formula & symmetry & theory & result \\
\hline
barium yttrium tantalate & C2/m & DFT-HSE06 & theoretical density 7.098 g/cc; average nearest-neighbour interatomic distance 2.174 angstrom; lattice parameter along the a axis 10.32 angstrom; b-axis lattice constant 5.959 angstrom; cell length c 5.975 angstrom; cell angle beta (conventional cell) 125.3 degrees \\
CuSr2I6 & C2/m & r2SCAN+rVV10 & theoretical density 5.185 g/cc; average nearest-neighbour interatomic distance 2.987 angstrom; lattice parameter along the a axis 13.83 angstrom; b-axis lattice constant 4.533 angstrom; cell length c 10.23 angstrom; cell angle beta (conventional cell) 93.20 degrees \\
Al2B & P6_3/mmc & r2SCAN+D3(BJ) & theoretical density 2.344 g/cc; average nearest-neighbour interatomic distance 2.186 angstrom; lattice parameter along the a axis 3.427 angstrom; cell length c 9.024 angstrom; mean B-site bond distance (CN = 6) 2.186 angstrom \\
Zn3Cd3S5Se & P3m1 & DFT-r2SCAN & theoretical density 4.662 g/cc; average nearest-neighbour interatomic distance 2.406 angstrom; lattice parameter along the a axis 4.003 angstrom; cell length c 19.83 angstrom; mean Cd-site bond distance (CN = 4) 2.524 angstrom \\
ordered Mg0.2Cd0.8Te & I-4 & DFT-PBEsol & theoretical density 5.431 g/cc; average nearest-neighbour interatomic distance 2.798 angstrom; lattice parameter along the a axis 10.24 angstrom; cell length c 6.479 angstrom; average distance from Cd to its 4 nearest neighbors 2.810 angstrom \\
PbCuSr & P6_3/mmc & DFT-PBEsol & theoretical density 7.564 g/cc; average nearest-neighbour interatomic distance 2.927 angstrom; lattice parameter along the a axis 4.652 angstrom; cell length c 8.397 angstrom; mean Pb-site bond distance (CN = 3) 2.686 angstrom \\
CuAgHgSiSeTe3 & P1 & DFT-PBEsol & theoretical density 6.519 g/cc; average nearest-neighbour interatomic distance 2.503 angstrom; lattice parameter along the a axis 6.115 angstrom; b-axis lattice constant 6.146 angstrom; cell length c 7.228 angstrom; mean Cu-site bond distance (CN = 4) 2.499 angstrom \\
Zr4CN3 & Cmmm & DFT-r2SCAN & theoretical density 7.054 g/cc; average nearest-neighbour interatomic distance 2.300 angstrom; lattice parameter along the a axis 6.537 angstrom; b-axis lattice constant 9.236 angstrom; cell length c 3.267 angstrom; mean Zr-site bond distance (CN = 6) 2.310 angstrom \\